Cl-covered Si(001)-2×1 with rebonded SB steps, reaction SiH2(g) + Cl* → SiH2Cl* (insertion in a surface bond) at a surface Si atom that is rebonded to a step, slab model with a 4.73 nm² lateral cell; HSE06-D3(BJ)//r²SCAN+rVV10 (remark: not checked against measurements; a higher saddle may lie on the way; other bonds change too; the product isn't quite the equation's); reverse activation energy: 0.55 eV